With ωB97M-V/SMD//B3LYP-D4, we obtain for the wet-etch step in which HF in water breaks the Si-O bond of the SiO2 cluster model SiF3-OSi(OH)3 (no extra explicit H2O, [etchant] = 1 M, associative mechanism) (remark: this method missed its lab check) a Gibbs energy barrier at 25 °C (largest rise from the reactants or any minimum reached first) of 101.8 kJ/mol, a log10 of the Eyring rate per bond in s⁻¹ (25 °C, 1 mol/L of etchant) of -5.0 and a log10 of the second-order Eyring rate constant per bond in L mol⁻¹ s⁻¹ (25 °C, dilute limit) of -5.0.

Calculations on the reaction O-H* + BCl3 → O-BCl2* + HCl (first ligand exchange) on hydroxylated monoclinic HfO2(001), with 7.6 bridging OH per nm² (1.06 nm² cell) with r2SCAN+rVV10 yield a length of the new B-O bond in the product of 1.47 Å.